First-principles data

Cu [Fm-3m], solute Al on the (111) surface, unreconstructed, with the B step (close-packed, with a triangular microfacet), on the vicinal (332) surface with terraces 11.7 Å wide, one Al per 7.6 Å of step, with Al attached to the step as an adatom / DFT-PBEsol / height relative to the unrelaxed step edge: -0.14 Å / lateral offset from the unrelaxed step edge toward the lower terrace: 2.09 Å / closest Al-Cu contact: 2.43 Å
ruthenium [P6_3/mmc, #194], tin as a solute on the (0001) face, one Sn adatom attached every 8.1 Å along the close-packed, square-faceted A step, on unreconstructed vicinal (01-19) with alternating A and B steps an average of 10.5 Å apart / DFT-PBEsol / height relative to the unrelaxed step edge: 0.08 Å / lateral offset from the unrelaxed step edge toward the lower terrace: 2.32 Å / closest Sn-Ru contact: 2.74 Å